Calculated properties

- Hf2InN (space group R-3m): DFT-HSE06 Debye characteristic temperature from elastic data 353.4 K